DFT results

With PBE+D3(BJ), we obtain for a sheet of MoSeTe in R3m (2 layers) a cleavage energy of 0.6 J/m2.

With PBEsol, we obtain for the (001) surface of RuNiGeSi in P21 (4.6 Å film) a work function of 4.5 eV.

Calculations on VWN2 in No. 44 with r2SCAN yield a density of states within about 0.4 eV of the Fermi level of 0.491 states/eV per atom.

With PBE+D3, we obtain for Ag3Cd3Sn2 in No. 25 a density of states within about 0.4 eV of the Fermi level of 0.320 states/eV per atom.

Calculations on MoW3Ge4Si4 in I4mm with PET-OMat-S (machine-learned potential) yield a shear modulus (Hill average) of 137.6 GPa, a Young's modulus (Hill average) of 330.5 GPa, an elastic constant C11 of 399.8 GPa, an elastic constant C12 of 52.45 GPa, an elastic constant C13 of 90.75 GPa and an elastic constant C33 of 390.9 GPa.

With PBE, we obtain for YSc2Al3N6 in Cm a hole mass (harmonic mean over directions) of 0.733 m_e and an energy of mixing from YSc5N6 and YAl5N6 in the C2/m structure of 94.89 meV/atom.

With AM05, we obtain for BaSrZr2O6 in No. 123 (remark: doubtful: it includes the strain energy of another functional's geometry) an energy of mixing from BaZrO3 and SrZrO3 in the Pm-3m structure of 1.343 meV/atom.

Calculations on Pb on the Al site (site 2 of 2) in ordered Ga0.5Al0.5N in No. 156 (sublattice concentration 1/8) with PET-MAD-S 1.6 (machine-learned potential) yield a substitution energy of 5.8 eV.

With PBE+D3, we obtain for Ga2AlInAs2Sb2 in No. 6 a computed band gap of 0.0 eV.

With LDA, we obtain for the (11-20) surface plane of InAlPAs in No. 160 (10.2 Å thick film) an ionization energy of 5.4 eV.

With PBEsol, we obtain for Ga on the Sn site in stannite-type Cu2ZnSnSe4 (sublattice concentration 1/4) a substitution energy of -0.6 eV.

Calculations on the (001) surface plane of anatase-type ZrO2 in No. 141 (8.0 Å thick film) with HSE06@PBE yield an ionization energy of 7.1 eV.

With PBEsol+D3(BJ), we obtain for Ge substituting for As (site 3 of 8) in As4P in Cm (1 in 24) a density of states within about 0.4 eV of the Fermi level of 0.167 states/eV per atom.

With PBEsol, we obtain for the (001) surface of NiFe in Pmma (17.2 Å film) a net moment of 1.6 μB/atom.

Calculations on a neutral Se vacancy (3-fold site) in Sc2Se2Te in R3m (under -1% of biaxial strain in the (0001) plane, 35-atom cell) with PBE+D3(BJ) (remark: doubtful: the moment doesn't fit the electron count, so bands are partly filled on this k-mesh) yield a net spin moment of the cell of 0.747 μB and a largest spin moment on one atom of 0.112 μB.

With HSE06@PBE, we obtain for the (001) surface plane of rock salt MgS (15.5 Å thick film) an electron affinity of 2.2 eV.